Calculated properties

Within PBEsol, C at the coincidence-site interface formed by Ru(0001) and low (α) quartz SiO2(0001) with O termination (one impurity atom per 0.82 nm², near-coincidence match of 13:4 surface cells, in-plane rotation 13.9°, misfit accommodated by straining SiO2 -0.9% and -0.9%) (remark: not checked against measurements; an idealized interface, with no sites tried inside the SiO2) is found to have a segregation energy from an interstitial site in bulk Ru (negative if bound) (most stable site) of -1.38 eV.